compound & space group & system & functional & remark & result \\
\hline
rhombohedral GaLa$_{2}$Te & R$\bar{3}$m & - & PET-MAD-S 1.6 (machine-learned potential) & - & G$_{H}$ 19.80 GPa; Young's modulus (Voigt–Reuss–Hill average) 52.63 GPa; elastic constant C$_{11}$ 74.70 GPa; elastic constant C$_{12}$ 31.84 GPa; elastic constant C$_{13}$ 45.01 GPa; elastic constant C$_{33}$ 69.75 GPa \\
orthorhombic CTa$_{2}$Zr & Cmmm & under biaxial strain of +1% in the (001) plane & r²SCAN & without LO-TO splitting & highest Γ-point phonon frequency 734 cm-1 \\
tetragonal NiTa & P4/nmm & - & vdW-DF & - & volume per atom 15 Å3/atom \\
hexagonal MoNbPt$_{6}$ & P$\bar{6}$m2 & - & PBEsol & - & enthalpy of formation -0.5 eV per atom \\